DFT results

At the DFT-PBEsol level, AgCaGa3 (space group I-4m2) (using the CaMgGa3 cell parameters) shows a room-temperature resistivity of 16.7 uOhm cm.

According to DFT-r2SCAN, B4TaV (space group Immm) has a room-temperature resistivity of 14.7 uOhm cm.